Calculated properties

Within rev-vdW-DF2, the band of the antisymmetric C-H stretch of CH3 bonded to In (4 modes per cell) at the reacting site after the step InMe3 → InMe2* + Me* on clean Ru(0001) (A_cell = 1.0 nm²) (remark: such values missed their lab check in r2SCAN+rVV10; the product may have lower forms) is found to have a harmonic wavenumber (intensity-weighted mean) of 3046 cm-1. Pd migration by the vacancy mechanism in VN [P-6m2] (on V's site, paired with a vacancy of V) was studied in PBEsol on r2SCAN geometries (remark: not checked against measurements; a structure wasn't relaxed in its final electronic state; activation energies built on it missed their lab check), where its migration barrier (within the (001) plane) equals 3.19 eV and its upper bound on the migration barrier (in all three dimensions) equals 3.19 eV. A Zn atom (bonded to 4 O; 3.14 Å from the defect) at an O vacancy with one H 2.4 Å away (charge -1; as H on metal; the missing O was bonded to 2 In and 2 Zn; the metals nearest to the vacant site are In at 1.8 Å, Zn at 2.2 Å, In at 2.4 Å, Zn at 2.4 Å and Zn at 3.5 Å) in amorphous oxide of In and Zn in the atomic ratio 1:2 was studied in LAK on r2SCAN geometries (remark: such values missed their lab check; a learned potential made the glass; it may ionize in a larger cell; metals trap two of the electrons, and in HSE06 such forms are almost never as stable as charge +1; the sign means little, as η is near 1), where its quadrupole coupling C_Q of ⁶⁷Zn equals -18.8 MHz. An H atom (neighbours Ga at 1.77 Å (which has 3 O), In at 1.86 Å (5 O); nearest O at 2.51 and 2.54 Å) at an O vacancy holding one H (charge -1; as H on metal; the missing O was bonded to 1 In and 2 Ga; nearest metals Ga at 1.3 Å, Ga at 2.0 Å, In at 2.2 Å, Ga at 3.5 Å and Ga at 3.6 Å) in amorphous oxide of In and Ga in the atomic ratio 1:5 was studied in LAK on r2SCAN geometries (remark: such values missed their lab check, which had only other elements; a learned potential made the glass; metals trap two of the electrons, and in HSE06 such forms are almost never as stable as charge +1), where its quadrupole coupling C_Q of ²H equals 0.056 MHz and its field-gradient asymmetry η equals 0.39. Within hybrid DFT (HSE06), the Ca_Ga-Ge_Ga complex in wurtzite GaN (charge +1, spin 1/2, about C1 symmetry, nucleus: Ga with 4 N at 1.92 to 1.96 Å, 1.96 Å from the atom with the most spin, the higher in isotropic coupling's size of 2 such) (remark: the isotropic part lacks core polarization) is found to have an isotropic ⁶⁹Ga hyperfine coupling a of -98.1 MHz and an axial ⁶⁹Ga hyperfine coupling b (A∥ = a + 2b) of 1.34 MHz. Within optB88-vdW//rev-vdW-DF2, the reaction Sc(cyclo[CCHCHCHCH])Cp2* → ScCp2* + cyclo[CCHCHCHCH]* on Sc/Si-terminated ScSi(010) (axes c < a < b) (remark: the same calculation in rev-vdW-DF2 missed its lab check; an adsorbate's ring lies on the surface, and has nearly left its metal; the saddle has no imaginary mode on a rigid slab; the barrier may be too low, as DFT didn't follow the whole path) is found to have an activation barrier from the adsorbed reactant of 0.91 eV. The bound Cl–vacancy pair, with the vacancy on the B site, in hafnium boride (HfB2) [#191] (nearest neighbors of Cl: 1 B) was studied in DFT (r2SCAN), where its Bader charge of Cl equals -1.15 e and its Bader volume of Cl equals 13.6 Å³. Within DFT (LDA), polar o-HfO2 co-doped on the cation sublattice with La (6.25%) and V (6.25%) (zero stress, single Hf28La2V2O64 SQS, single domain, axis 1 ∥ long axis, axis 3 ∥ P (fluorite reference)) (remark: not checked against measurements; uncertain, as one strain is very soft) is found to have a piezoelectric constant d31 of -3.5 pm/V, a piezoelectric constant d32 of -1.2 pm/V, a piezoelectric constant d15 of 4.3 pm/V and a piezoelectric constant d24 of 13.6 pm/V.